compound & space group & system & method & remark & result \\
\hline
4H-silicon carbide & P63mc, #186 & (V_Si + H_i) complex, 4H polytype, charge -2, C1 but nearly Cs symmetry, local vibrational mode: the 2nd highest of 3, a bend or wag of H across its bond to C & HSE06 at r²SCAN's lattice & - & harmonic wavenumber 1050 cm-1 \\
hafnon (hafnium silicate) & - & Al_Si, N↑ − N↓ equivalent to 1 μB at q = 0 and 0 μB at q = -1 & HISS & the same atoms are lower as another defect; such values missed their lab check & emission width at 0 K (electron capture at charge 0) 0.61 eV \\
AlN, layered hexagonal, buckling suppressed by constraint, In dopant on 16.7% of cation sites & - & cell and ions relaxed to zero stress, single Al40In8N48 SQS cell & HSE06 on r²SCAN+rVV10 geometries & not checked against measurements & highest filled level relative to the wurtzite phase's (aligned at the anions) 0.99 eV; lowest empty level relative to the wurtzite phase's (aligned at the anions) 0.28 eV \\
Mg/Si co-doped zinc-blende AlN (8.33% Mg and 8.33% Si, as fractions of cation sites) & - & cell and ions relaxed to zero stress, single Al40Mg4Si4N48 SQS cell & LDA & not checked against measurements & lattice constant a 4.348 Å \\
hexagonal lanthana & P-3m1, #164 & (H_i + O_i) complex, lowest-energy configuration for each charge state & r2SCAN & not checked against measurements & transition level above valence band (+1/-1) 1.07 eV; pressure coefficient of the transition level's height above the valence band (+1/-1) 14 meV/GPa; pressure coefficient of the transition level's depth below the conduction band (+1/-1) -12 meV/GPa \\
the aqueous cleavage of the Si-N bond of SiF3-N(SiH3)2 (a cluster model of silicon nitride) by H2PO4⁻ & - & 3 further explicit waters, etchant at 1 mol/L, associative path & B3LYP-D4/C-PCM & this method missed its lab check; another path, with a much lower barrier, may be taken instead; ωB97M-V's Si-N barriers are far below those from measured etch rates & Gibbs energy rise at 25 °C (between the two points that set ωB97M-V's barrier) 34.6 kJ/mol \\
bare (100)-oriented germanium surface with asymmetric dimers in a primitive (2×2) pattern & - & O atom (bonded to 2 Ge of the surface) of reacted N2O (split into N2 (with no bond to the surface) and O (on Ge)), adsorbate coverage of 0.78 per nm² & HSE06 ΔSCF on r²SCAN+rVV10 geometries & not checked against measurements; other products may be lower & core-level O 1s binding-energy shift (relative to O bonded to N in gaseous N2O) -7.02 eV \\
amorphous Al2O3 surface at a coverage of 7.2 OH per nm² & - & surface Al atom (bonded to 5 O, and to N of the adsorbate; 1.9 Å below the adsorbate-free surface's top heavy atom) beside intact adsorbed HNEtMe, adsorbate coverage of 0.90 per nm² & r²SCAN on r²SCAN+rVV10 geometries & one small patch, and a learned potential made the glass; the surface is metastable, as it has a lower form & Bader charge of Al (ground state) 2.51 e; Bader charge of Al (with the core hole, counting its charge) 2.93 e \\
cubic gallium arsenide & - & diffusion of the Ti_Ga-V_Ga complex, path: the lowest for long-range travel, charge -2 & PBEsol & a rival form or path lies close; the same calculation in r2SCAN missed its lab check & migration volume (positive if pressure raises the barrier) 2.8 Å³; slope of the migration barrier with tensile biaxial strain in the (001) plane (minimum over orientations) -32 meV/%; slope of the migration barrier with tensile biaxial strain in the (001) plane (maximum over orientations) 15 meV/%; slope of the migration barrier with tensile strain under uniaxial stress along [110] (minimum over orientations) -38 meV/%; slope of the migration barrier with tensile strain under uniaxial stress along [110] (maximum over orientations) 20 meV/% \\
Ni3Si & Pm-3m & interstitial N, most stable site, N next to 6 Ni, N taken from NH3 with release of H2 & r²SCAN+rVV10 on rescaled r²SCAN geometries & not checked against measurements & solution energy (without zero-point energy) 2.89 eV; solution energy (with zero-point energy from r2SCAN) 2.50 eV \\
bare Ru(0001) surface & - & ordered monolayer of the thiol C12H26S (R-SH → RS* + ½ H2, R = dodecyl), areal density 4.54 nm⁻², 2-molecule supercell & optB88-vdW on rev-vdW-DF2 geometries & this kind of calculation missed its lab check; such changes were mostly too negative; noisy by about 0.05 eV & change in work function on coating -1.98 eV \\
the aqueous conversion of [Cu(C7H6N2)(H2O)2]⁺ (distorted T-shaped, singlet, ligand bound by 1 ring N, protonated at ring N) to [Cu(C7H6N2)(H2O)3]⁺ (tetrahedral, singlet, ligand bound by 1 ring N, protonated at ring N) & - & balanced by liquid water; ligand, in any protonation state: benzimidazole & LC-ωPBE-D3(BJ)/SMD//B3LYP-D4 with no outer waters & not checked against measurements & standard Gibbs energy change at 25 °C 17.4 kJ/mol \\
gas-phase reaction Ga(OMe)3 + H2S → Ga(OMe)2(SH) + MeOH & - & - & PBE0-D3(BJ) & not checked against measurements; the reactants first form a complex; the barrier from the reactants' complex may be much higher & activation enthalpy at 298 K (one step, from separated reactants) -34.1 kJ/mol; activation entropy at 298 K and 1 bar (one step, from separated reactants) -158 J/(mol K) \\
CHCCHCC(a) → CCCHCC(a) + H(a) on RhAl(110)-Al/Rh & - & - & optB88-vdW//rev-vdW-DF2 & not checked against measurements & reaction energy (each species adsorbed separately) 0.24 eV \\
gas-phase reaction IrO2 → Ir + O2 & - & - & r²SCAN-D4//PBE0-D3(BJ) & not checked against measurements; spin-orbit coupling is treated only roughly & reaction enthalpy at 298 K 483.9 kJ/mol \\
tetragonal STO & I4/mcm, #140 & V_Sr, q = -2 & r2SCAN & - & Bader charge of O (one atom 4.8 Å from the defect's centre) -1.32 e \\